Calculated properties

SrBa2Na3AsSb2 in Amm2, No. 38 by PBEsol+D3(BJ) (remark: doubtful: it includes the strain energy of another functional's geometry) -> energy of mixing from Na3Ba3AsSb2 and Na3Sr3AsSb2 in the P-62m structure 1.142 meV/atom